Within r²SCAN+rVV10, the band of the bend of OH bonded to Si (the lower in wavenumber of 2 such; 3 modes per cell) at the reacting site before the step O-H* + O-Ru(C5H5)* → (O)2Ru* + CpH (earlier: RuCp2 binds at O-H and loses Cp as CpH) on amorphous SiO2 with 4.1 OH per nm² (1.5 nm² cell) (remark: such values missed their lab check in r2SCAN+rVV10; one small patch, and a learned potential made the glass) is found to have an intensity-weighted mean harmonic frequency of 858 cm⁻¹.